First-principles data

| formula | case | method | computed band-gap energy [eV] |
|---|---|---|---|
| TiVS$_2$ | (010)-oriented film, about 12 Å thick (on the ordered crystal's own axes), with Hf for the outermost Ti | r²SCAN | 0.00 |